First-principles data

Compound; Method; Remark; Result
amorphous InGaZnO4 containing an Cl_i defect; HSE06 (relaxed in HSE06); "a learned potential made the glass; not checked against measurements; a lower hop is often missed; one hop doesn't show how mobile it is"; standard deviation across sites of the lowest single-hop activation energy of Cl, charge -1 0.67 eV
H interstitial in amorphous In-Nb-O (In:Nb = 5:1); hybrid DFT (HSE06); "a learned potential made the glass; not checked against measurements; only 4 of 12 sites gave a value; in r2SCAN it would probably ionise first at some sites"; standard deviation among sites of the lowest single-hop barrier for hydrogen hopping from a metal to a hydroxyl, charge state -1 0.32 eV